When the gas-phase reaction MoO2I → MoO2 + I is calculated with a collision-limit estimate on r²SCAN-D4//PBE0-D3(BJ) with Lindemann falloff (remark: not checked against measurements), the log10 of an upper bound on the rate constant in s⁻¹ at 300 °C, in 100 Pa of N2 is -15.9. When the gas-phase reaction RuOF → RuO + F is calculated with a collision-limit estimate on CCSD(T)//PBE0-D3(BJ) with Lindemann falloff (remark: not checked against measurements; the program warned about an electronic state; a ground state's spin is unsure; a large T1 diagnostic; spin-orbit coupling is treated only roughly; the products need a change of spin), the log10 of an upper bound on the rate constant in s⁻¹ at 300 °C, in 100 Pa of N2 is -32.4. We ran a collision-limit estimate on ωB97M(2)//PBE0-D3(BJ) with Lindemann falloff on the gas-phase reaction WOCl → WO + Cl (remark: not checked against measurements; spin-orbit coupling is treated only roughly; a ground state's spin is unsure) and found that its log10 of an upper bound on the rate constant in s⁻¹ at 300 °C, in 100 Pa of N2 is -30.1. When the gas-phase reaction SiI3N(CH3)2 → SiI2N(CH3)2 + I is calculated with a collision-limit estimate on CCSD(T)//PBE0-D3(BJ) with Lindemann falloff (remark: not checked against measurements), the log10 of an upper bound on the rate constant in s⁻¹ at 300 °C, in 100 Pa of N2 is -8.7.